First-principles data

Q: What does r2SCAN + Landauer transport give for the bcc-Mo Σ11[1-10](332) STGB with P impurities (interstitial, 1.07 solute atoms per nm²) (remark: this method missed its lab check on pure metals' clean boundaries; may not be converged)?
A: The excess specific resistance relative to the clean boundary is 0.020 fΩ m², the specific resistance (resistance × area) is 0.934 fΩ m², the ⟨R⟩, average electron reflection probability is 52.9 % and the areal Landauer conductance is 0.5665 ×10¹⁵ S/m².

Q: What does r2SCAN + Landauer transport give for P guest atoms at the symmetric (11-23)[1-100] tilt boundary of hcp Ru (substituting for Ru, 1.21 solute atoms per nm²) (remark: this method missed its lab check on pure metals' clean boundaries; may not be converged)?
A: The excess specific resistance relative to the clean boundary is 0.029 fΩ m², the specific resistance (resistance × area) is 0.678 fΩ m², the ⟨R⟩, average electron reflection probability is 54.2 % and the areal Landauer conductance is 0.7989 ×10¹⁵ S/m².

Task: estimate the LAK + Landauer transport result for sulfur impurity at the Σ5 (310)[001] symmetric tilt boundary in fcc copper (substituting for Cu, 1.24 solute atoms per nm²) (remark: the same calculation in r2SCAN missed its lab check on pure metals' clean boundaries; may not be converged).
Answer: excess specific resistance relative to the clean boundary 0.15 fΩ m², specific resistance (resistance × area) 0.308 fΩ m², ⟨R⟩, average electron reflection probability 26.0 % and areal Landauer conductance 0.8451 ×10¹⁵ S/m²

Task: estimate the PBEsol + Landauer transport result for Si substituting for Ni at the Σ3 (112)[1-10] symmetric tilt grain boundary in CsCl-type NiAl (4.98 solute atoms per nm²) (remark: the same calculation in r2SCAN missed its lab check on pure metals' clean boundaries; the solute changed the boundary's structure; may not be converged).
Answer: excess specific resistance relative to the clean boundary 0.493 fΩ m², specific resistance (resistance × area) 0.774 fΩ m², ⟨R⟩, average electron reflection probability 44.9 % and areal Landauer conductance 0.5800 ×10¹⁵ S/m²